DFT results

We ran r2SCAN+rVV10 on a shorted capacitor of polar (Pca21) Hf0.5Zr0.5O2 (001) between Ti-ended TiN(111) electrodes (8 cation planes thick, ordered alloy, rock-salt TiN strained to fit the film, abrupt single-domain model, polarization counted from cubic fluorite, with 1/2 O removed and 1/2 F added for each outermost cation at its top interface, polarized toward the top interface, planes counted from the interface that the polarization points away from) (remark: not checked against measurements) and found that its plane-resolved DOS at E = E_F in cation plane no. 7 is 0.052 per eV per cation and its plane-resolved DOS at E = E_F in cation plane no. 8 is 0.26 per eV per cation.